First-principles data

ordered Ba$_{0.5}$Sr$_{0.5}$O (R$\bar{3}$m) by r2SCAN meta-GGA → formation energy -2.81 eV per atom
zirconium silicon sulfide (ZrSiS) (P4/nmm) by r2SCAN meta-GGA → density 4.90 g/cm³, energy above competing phases -101 meV/atom, cohesive energy 5.79 eV/atom, states at Fermi level 0.12 per eV per atom [experiment: density = 4.96 g/cm³ (tetragonal, calculated from X-ray cell)]
CuTi$_3$ (P4/mmm) by r2SCAN meta-GGA → shear modulus 56 GPa, Young's modulus 147 GPa
indium antimonate (InSbO$_4$) (P2/c) by HSE06 hybrid DFT → computed band gap 2.94 eV